Calculated properties

Calculations on Pb2Cd4Se3Te3 (space group Cm, monoclinic) with r2SCAN yield a CBM effective mass of 0.37 mₑ.
With rVV10, we obtain for α-tetrathiafulvalene (C6H4S4) (space group P21/c, monoclinic) (+1% biaxial strain in the (001) plane) (remark: doubtful) a CBM effective mass of 1.63 mₑ.
Calculations on MgCdHgSe3 (space group C2221, orthorhombic) with r2SCAN+D4 yield a CBM effective mass of 0.11 mₑ.
With HSEsol, we obtain for C18H8B2N4O4 (space group P-1, triclinic) (at 1 GPa) (remark: doubtful) a CBM effective mass of 2.13 mₑ.
With mTASK, we obtain for Al4BAs5 (space group I-4m2, tetragonal) a CBM effective mass of 0.28 mₑ.
Calculations on Li2CuTaSe2S2 (space group Fmm2, orthorhombic) with LDA yield a CBM effective mass of 0.52 mₑ.
Calculations on RbAu2PSe4 (space group I222, orthorhombic) (+2.25% biaxial strain in the (001) plane) with PBEsol yield a CBM effective mass of 0.85 mₑ.
Calculations on CoPSe (space group P21/c, monoclinic) with r2SCAN (remark: doubtful: the gap is so narrow that the bands may be inverted) yield a CBM effective mass of 0.70 mₑ.
With r2SCAN, we obtain for CsSrCO3F (space group P-6m2, hexagonal) (-3% biaxial strain in the (11-20) plane) a CBM effective mass of 0.53 mₑ.
Calculations on Cd2Zn4S5Se (space group P3m1, trigonal) with PBEsol yield a CBM effective mass of 0.13 mₑ.
With MS1, we obtain for BeSc2SiN4 (space group I-42m, tetragonal) (on the lattice of BeAl2SiN4) a CBM effective mass of 0.44 mₑ.
Calculations on MgZnNa4Si2Se8 (space group Amm2) (at 2 GPa) with PBEsol yield a CBM effective mass of 0.21 mₑ.
With r2SCAN, we obtain for Ge2N2O (space group Cmc21, orthorhombic) a CBM effective mass of 0.32 mₑ.
With LDA, we obtain for CsCaClBr2 (space group Cmcm, orthorhombic) a CBM effective mass of 0.64 mₑ.
With PBEsol, we obtain for Cs5AuO2Te (space group P4/mmm, tetragonal) (+1.5% uniaxial strain along [001], other dimensions held) a CBM effective mass of 0.55 mₑ.
With PBEsol, we obtain for Cd2Zn2SSe3 (space group P3m1, trigonal) a CBM effective mass of 0.09 mₑ.
Calculations on Li3NbS3Se (space group R3m, rhombohedral) with LDA yield a CBM effective mass of 1.56 mₑ.
Calculations on cubic NaTaO3 with mTASK (remark: doubtful) yield a CBM effective mass of 0.43 mₑ.
Calculations on Lu8O8H7F (space group R3m, rhombohedral) (at 20 GPa) with r2SCAN+SOC yield a CBM effective mass of 0.85 mₑ.
With PBEsol, we obtain for Ba2Ag2Bi2Se3S3 (space group Pm, monoclinic) a CBM effective mass of 0.32 mₑ.
With PBEsol, we obtain for MgLi2SiS2Se2 (space group C2) a CBM effective mass of 0.28 mₑ.
With mTASK, we obtain for SrTa2V2O11 (space group Cm, monoclinic) a CBM effective mass of 1.16 mₑ.
Calculations on Mg2CuInS4 (space group I-42m, tetragonal) with optB88-vdW yield a CBM effective mass of 0.20 mₑ.
With HSE06, we obtain for Mg2C3 (space group Pnnm) (at 6 GPa) a CBM effective mass of 0.43 mₑ.
Calculations on Mg2ZnO3 (space group I4/mmm, tetragonal) (-0.5% biaxial strain in the (100) plane) with PBEsol yield a CBM effective mass of 0.29 mₑ.
With r2SCAN, we obtain for RbLaSe2 (space group R-3m, rhombohedral) (on the lattice of RbLaS2) a CBM effective mass of 0.55 mₑ.
Calculations on SiI3At (space group Pmn21, orthorhombic) (at 2 GPa) with r2SCAN+D3(BJ) yield a CBM effective mass of 0.64 mₑ.
Calculations on SrPb5Te6 (space group C2/m, monoclinic) with HSE06 yield a CBM effective mass of 0.17 mₑ.
With GLLB-SC, we obtain for CdBH5 (space group C2/c, monoclinic) (-1% biaxial strain in the (001) plane) a CBM effective mass of 0.65 mₑ.
Experimentally, CdTe (zincblende, F-43m) has an electron mass of 0.11 m_e (300 K). Calculations on CdTe (space group R-3m, rhombohedral) with HSE06+D3(BJ) yield a CBM effective mass of 0.16 mₑ.
With HSE06+D3, we obtain for C4H10Cl2N10Zn (space group C2/c, monoclinic) (+3.6% biaxial strain in the (001) plane) (remark: doubtful) a CBM effective mass of 5.87 mₑ.
Calculations on Cd5Be3S7Te (space group Cm, monoclinic) (-2% uniaxial strain along [010]) with r2SCAN yield a CBM effective mass of 0.22 mₑ.